Simulation summary

ferroelectric orthorhombic ZrO$_{2}$, chromium replacing zirconium, using elemental reference phases for the atomic chemical potentials | HSE06 (remark: a hybrid suits this metal reservoir poorly; not checked against measurements) | charge-state -2 formation energy (E$_{F}$ at the VB maximum) 12.00 eV
amorphous indium-gallium oxide (1:1 In:Ga), O atom (bonded to 2 In and 1 Ga; 2.46 Å from the defect) at an O vacancy holding one H (charge -1; as H on metal; the missing O was bonded to 1 In and 2 Ga; nearest metals In at 1.5 Å, Ga at 1.7 Å, Ga at 2.7 Å, Ga at 3.5 Å and In at 3.7 Å) | LAK on r2SCAN geometries (remark: such values missed their lab check; a learned potential made the glass; metals trap two of the electrons, and in HSE06 such forms are almost never as stable as charge +1) | electric quadrupole coupling constant C_Q of the O-17 nucleus 4.03 MHz
Ru(0001) surface with a 1/4 ML p(2×2) oxygen adlayer in hcp hollow sites, C atom (in C10H9Ru; bonded to 2 C and Ru, and to 3 Ru of the surface) of the adsorbed product of the step RuCp2 → C10H9Ru* + H* (RuCp2 dissociates at a C-H bond of a ring), surface concentration Γ = 0.99 nm⁻² | r2SCAN ΔSCF on r2SCAN+rVV10 geometries (remark: its lab check passed, but had no case like this; the product may have lower forms) | C 1s core-level binding energy (CLBE, Fermi-level reference, aligned to one measured peak) 284.31 eV
isolated neutral Sc–Rb diatomic system, lowest state found, V(r)/(Z_1Z_2e²/4πε_0r) | scalar-relativistic r2SCAN (remark: not checked against measurements) | screening function φ(0.25 Å) 0.187 | screening function φ(0.3 Å) 0.147 | screening function φ(0.35 Å) 0.119 | screening function φ(0.4 Å) 0.0950 | screening function φ(0.45 Å) 0.0754 | screening function φ(0.5 Å) 0.0610
AlMe3 adsorbed on α-cristobalite SiO2(101) with 2.4 OSiMe3 and 2.4 OH per nm², molecular adsorbate, areal density 0.61 nm⁻² | ωB97M-V//r2SCAN+rVV10 (remark: not checked against measurements; distant slab atoms move, so it may depend on the cell's size; one of several forms of this termination) | binding energy relative to ½ Al2Me6(g) (negative = more stable than the free dimer) -0.57 eV
ReAl$_{6}$ (Cmcm), monocrystalline, zero surface specularity, mean over crystallographic orientations | RPBE + a Boltzmann size-effect model (remark: not checked against measurements; its bulk resistivity comes from a calculation that missed its lab check) | square-wire resistivity at 295 K and 5 nm linewidth 137 μΩ-cm | square-wire resistivity at 295 K and 10 nm linewidth 98.8 μΩ-cm | square-wire resistivity at 295 K and 20 nm linewidth 79.7 μΩ-cm | square-wire resistivity at 295 K and 50 nm linewidth 68.8 μΩ-cm
HfO$_{2}$ in the tetragonal P42/nmc structure with Sr replacing 3.12% of the cations, charge-balanced by vacancies on 1.56% of the O sites, epitaxially strained to the (111) plane of the polar phase at -3% biaxial strain, in its own lowest-energy orientation, single Hf$_{31}$SrO$_{63}$ SQS | LDA (remark: not checked against measurements; the tetragonal cell is distorted, and is tetragonal only on average) | minimum pseudocubic lattice parameter 5.045 Å | intermediate axis length of the pseudocubic unit cell 5.052 Å | longest pseudocubic lattice parameter 5.147 Å
gas-phase negative ion formation via e⁻ + Ir(O)H → IrH⁻ + O | ωB97M-V//ωB97X-D3(BJ) (remark: not checked against measurements) | reaction threshold energy from thermochemistry at 0 K 3.35 eV
InGaZnO4 (P2/m), Ga on Zn's site next to Zn on Ga's site, Ga and Zn ordered in rows, charge 0, atom: Zn with 5 O at 1.97 to 2.44 Å, part of the defect | r2SCAN ΔSCF (remark: such values missed their lab check, which had only other elements) | Zn 2p binding energy shift with respect to the pristine bulk -0.04 eV | initial-state Zn 2p binding-energy shift with respect to the pristine crystal -0.03 eV | screening contribution to the Zn 2p binding-energy shift with respect to the pristine crystal -0.01 eV
gas-phase reaction HCl + Si(NH2)3 → H + SiCl(NH2)3, second reactant: a molecular model of a K centre, which is a threefold Si with an unpaired electron; surface modeled: silicon nitride | CCSD(T)//ωB97X-D3(BJ) (remark: not checked against measurements) | activation enthalpy at 298 K relative to the separated reactants on the doublet surface 38.0 kJ/mol
h-BN-like Al$_{0.75}$Sc$_{0.25}$N with 16.7% Ga substitution on the cation sublattice, layers constrained to be planar, pinned to the wurtzite polymorph's (0001) surface mesh, biaxial in-plane strain of +3%, cation disorder from a single Al$_{28}$Sc$_{12}$Ga$_{8}$N$_{48}$ SQS | HSE06 on r2SCAN+rVV10 geometries (remark: not checked against measurements) | VBM relative to the wurtzite film's VBM (anion-aligned) 0.91 eV | conduction band minimum relative to that of the wurtzite film, aligned at the anions -0.25 eV
sinoite (Si$_{2}$N$_{2}$O), titanium replacing silicon, charge -1, spin 1/2, about C1 symmetry, nucleus: Ti with 1 O at 1.84 Å and 3 N at 1.95 to 1.97 Å, part of the defect and with the most spin | DD-PBE0 on HSE06 geometries (remark: transition-metal guests' couplings missed their lab check; the orbital term is left out, and may be large) | ⁴⁷Ti anisotropic hyperfine coupling b (A∥ = a + 2b) 15.7 MHz
the gas-phase reaction AlMe2(NEtMe) → AlMe2 + NEtMe | PBE0-D3(BJ) | reactant Al-N distance to the leaving group 1.781 Å | total Wiberg-Mayer bond order to the leaving ligand 0.93 | reciprocal of the compliance constant of the bond that breaks 370 N/m | Σq_Bader over the atoms of the leaving ligand, reactant state -0.80 e | electronic bond dissociation energy without fragment relaxation 398 kJ/mol
splitting of adsorbed CH$_{3}$NH into adsorbed CH$_{3}$N and one hydrogen adatom on the silicon-terminated (10$\bar{1}$1) plane of hexagonal MoSi$_{2}$ | optB88-vdW//rev-vdW-DF2 (remark: not checked against measurements) | reaction energy with each species adsorbed separately 0.03 eV
gas-phase reaction SeH(vinyl) → SeH + vinyl | CCSD(T)//PBE0-D3(BJ) (remark: not checked against measurements) | bond dissociation enthalpy at 298 K 304.9 kJ/mol
Ag (Fm$\bar{3}$m), fluorine in an interstitial position, lowest-energy structure on the migration pathway | RPBE (remark: a doubtful electronic state; the same calculation in PBEsol missed its lab check) | triply degenerate eigenvalue of the elastic dipole tensor (> 0 for dilatation of the crystal) 9.9 eV
gaseous WMe4⁻, anion of: tetramethyltungsten | ωB97M-V//ωB97X-D3(BJ) | ground-state spin multiplicity (2S + 1) 2
amorphous 1:3:2 indium-gallium-zinc oxide, O atom (bonded to 2 Ga and 1 Zn; to 1 Ga and 3 Zn without the defect; 1.63 Å from the defect) at an O vacancy (charge +2; the missing O was bonded to 1 In, 1 Ga and 1 Zn; nearest metals Zn at 1.7 Å, Ga at 2.0 Å, In at 2.3 Å, Ga at 2.6 Å and Ga at 2.8 Å) | r2SCAN (remark: such values missed their lab check; a learned potential made the glass) | electric quadrupole coupling constant C_Q of the O-17 nucleus 3.37 MHz | EFG tensor asymmetry 0.44
monoclinic HfO$_{2}$, manganese replacing hafnium, charge -1, spin 2, about C1 symmetry, nucleus: Mn with 6 O at 1.88 to 2.26 Å, part of the defect and with the most spin | DD-PBE0 on HSE06 geometries (remark: not checked against measurements) | ⁵⁵Mn quadrupole coupling constant C$_{Q}$ -56.2 MHz
Hf$_{0.5}$Zr$_{0.5}$O$_{2}$ (polar orthorhombic Pca2₁) doped with Ga on 6.25% of the cation sublattice and charge-balanced by vacancies on 1.56% of O sites, epitaxially strained to the (111) plane of the polar phase at -1% biaxial strain, in its own lowest-energy orientation, single Hf$_{15}$Zr$_{15}$Ga$_{2}$O$_{63}$ SQS | r2SCAN+rVV10 (remark: not checked against measurements) | relative energy (polar Pca2_1 film = 0) 0.0 meV per formula unit
the gas-phase dissociation SnMe3(SiMe3)⁺ → SnMe3 + SiMe3⁺ | ωB97M-V//ωB97X-D3(BJ) (remark: not checked against measurements) | energy of dissociation at 0 K 1.43 eV
bare W(110) against amorphous Si$_{3}$N$_{4}$ having 4.3 NH$_{2}$ and 4.3 NH sites per nm², initial uptake of MoCl5 after the inhibitor 1,2,4-triazole (100 Pa; a layer with a one-molecule gap in each cell wherever it stays), precursor partial pressure 10 Pa | transition-state theory on optB88-vdW//r2SCAN+rVV10 (no better than guessing on published processes) (remark: r2SCAN+rVV10 missed its lab check on sticking probabilities; first steps on ideal surfaces, not a film's selectivity; one patch of a glass that a learned potential made; the slab has a lower form; this approach missed its lab check on selectivity; uptake on Si3N4 may be too high; uptake on W(110) may be too high) | log10 uptake rate on W(110) minus log10 uptake rate on Si$_{3}$N$_{4}$ at 250 °C 0.0 | log10 uptake rate on W(110) minus log10 uptake rate on Si$_{3}$N$_{4}$ at 400 °C 3.8 | log10 uptake rate on W(110) minus log10 uptake rate on Si$_{3}$N$_{4}$ at 550 °C 4.0
elementary step SiClI$_{2}$* + * → SiClI* + I* on NiSi$_{2}$(111) with Si termination | harmonic transition-state theory on r2SCAN+rVV10//rev-vdW-DF2 (remark: the same calculation in rev-vdW-DF2 missed its lab check on barriers) | log10 of the rate constant of the forward reaction in s⁻¹ at 200 °C 5.8 | log10 of the rate constant of the forward reaction in s⁻¹ at 300 °C 7.0 | log10 of the rate constant of the forward reaction in s⁻¹ at 400 °C 7.9 | base-10 logarithm of the per-site reverse rate constant in s⁻¹ at 300 °C and unit coverages 6.4
gaseous RuI4⁺, doublet, cation of: ruthenium tetraiodide | ωB97X-D3(BJ) | Ru–I interatomic distance (central atom to ligand) 2.419 Å | smallest iodine–ruthenium–iodine angle 109 ° | largest I–Ru–I bond angle 110 °
isolated neutral Cr–Mn diatomic system, lowest state found, E(AB) − E(A) − E(B) | scalar-relativistic PBE0 (remark: not checked against measurements) | potential energy of interaction with the atoms 1.1 Å apart 28.74 eV | potential energy of interaction with the atoms 1.2 Å apart 15.77 eV | potential energy of interaction with the atoms 1.3 Å apart 8.864 eV | potential energy of interaction with the atoms 1.4 Å apart 5.411 eV | potential energy of interaction with the atoms 1.5 Å apart 3.697 eV | potential energy of interaction with the atoms 1.6 Å apart 2.829 eV
surface reaction SiI$_{2}$N(C(CH$_{3}$)(NCH(CH$_{3}$)$_{2}$))(CH(CH$_{3}$)$_{2}$)(ads) → iPr-amd(ads) + SiI$_{2}$(ads) on the Co/Si termination of CoSi(100), iPr-amd: N,N'-diisopropylacetamidinate | harmonic transition-state theory on r2SCAN+rVV10//rev-vdW-DF2 (remark: the same calculation in rev-vdW-DF2 missed its lab check on barriers; the barrier may be too low, as DFT didn't follow the whole path; the slab's lower magnetic state isn't used) | log10 of the rate constant of the forward reaction in s⁻¹ at 200 °C 9.1 | log10 of the rate constant of the forward reaction in s⁻¹ at 300 °C 9.8 | log10 of the rate constant of the forward reaction in s⁻¹ at 400 °C 10.3 | base-10 logarithm of the per-site reverse rate constant in s⁻¹ at 300 °C and unit coverages -2.3
(0001)-oriented WZ AlN between two shorted SrMoO$_{3}$(001) electrodes terminated by MoO$_{2}$ planes, 8 cation planes thick, cubic perovskite SrMoO3 strained to fit the film, single domain | PBEsol on r2SCAN+rVV10 geometries (remark: the same calculation in HSE06 missed its lab check; an electrode reconstructed; an interface reacted; sensitive to spin) | Schottky barrier for electrons Φ$_{Bn}$ (P away from the contact) 3.05 eV | Schottky barrier for electrons Φ$_{Bn}$ (P toward the contact) 1.86 eV | Schottky barrier for holes Φ$_{Bp}$ (P away from the contact) 1.13 eV | hole Schottky barrier height with polarization pointing toward the interface 2.33 eV
hydroxylated α-Al$_{2}$O$_{3}$(0001) with a bridging OH density of 15.3 nm⁻², band of the Si-Cl stretch of Cl bonded to Si (mixed with the motion of the slab's own bonds; one mode per cell) at the reacting site after the step O-H* + SiH2Cl2 → O-SiH2Cl* + HCl, 1.4 nm² surface cell | PBEsol (remark: not checked against measurements; the product may have lower forms; less sure, as it couples to atoms that were held) | integrated IR absorption intensity per cell, polarised along the surface normal 15 km/mol
freestanding AlN thin film with (10$\bar{1}$0) orientation and 6 cation layers derived from the wurtzite structure (P63mc), +2% equibiaxial strain, adsorbate-free | r2SCAN+rVV10 (remark: not checked against measurements) | ECN of cation layer 1 from each surface, averaged over the two sides 3.4 | ECN of cation layer 2 from each surface, averaged over the two sides 4.0 | ECN of cation layer 3 from each surface, averaged over the two sides 4.0
CHNHC* on Ir(111) | RPBE//rev-vdW-DF2 (remark: the same calculation in rev-vdW-DF2 missed its lab check) | formation energy relative to CH$_{4}$(g), NH$_{3}$(g) and H$_{2}$(g) 3.71 eV
gaseous TaI3 | PBE0-D3(BJ) | spin-state splitting E$_{BS}$-singlet − E$_{triplet}$ 19.5 kJ/mol
W(110) with 8.0 F/nm² on the terrace, etch step *WF4 + *F → WF5(g) (the W is an adatom, and takes F from the terrace), 1.13 nm² supercell | RPBE//r2SCAN+rVV10 (remark: not checked against measurements) | E$_{rxn}$ to the adsorbed product state 0.60 eV